Simulation summary

Compound & System & Theory & Remark & Result \\
\hline
amorphous TiO₂ with 4.1×10¹⁴ OH/cm² & reaction BuSH → SBu* + H* (by S-H scission; BuSH = butanethiol), 1.46 nm² supercell & r2SCAN+rVV10 & this method missed its lab check on barriers; one patch of a glass that a learned potential made & ΔE‡ (from the adsorbed state) 0.31 eV; saddle-point energy relative to the isolated reactants -0.81 eV \\
TiN(111) with a full monolayer of O at the next-layer N lattice sites and 1/3 ML H bonded to O & reaction O-H* + CoCp2 → O-Co(C5H5)* + CpH (CoCp2 = bis(cyclopentadienyl)cobalt), 0.93 nm² supercell & rev-vdW-DF2//r2SCAN+rVV10 & r2SCAN+rVV10 missed its lab check on barriers; from a constrained structure, not a true saddle & ΔE‡ (from the adsorbed state) 1.15 eV; saddle-point energy relative to the isolated reactants 0.24 eV \\
bare Si(100), with buckled dimers (p(2×2)) & reaction Ge2H6 → GeH2(GeH3)* + H*, 1.18 nm² cell & rev-vdW-DF2//r2SCAN+rVV10 & r2SCAN+rVV10 missed its lab check on barriers; a lower path may exist & ΔE‡ (from the adsorbed state) 0.20 eV; saddle-point energy relative to the isolated reactants -0.47 eV \\
fluorinated monoclinic HfO2(001), with 7.6 bridging F per nm² & etch step *HfF2 + *O + HF(g) + H2O(g) → *HfF2-F + *O-H + H2O(g) (HF splitting its H-F bond over HfF2 and O, with H2O as the proton's relay), 1.06 nm² cell & r2SCAN+rVV10 & not checked against measurements; no saddle was found; the barrier from the intact adsorbed state is unknown; the surface is metastable, as it has a lower form & ETS − EIS 0.00 eV; effective barrier including desorption, defined as the largest rise from any state to a later state 0.67 eV \\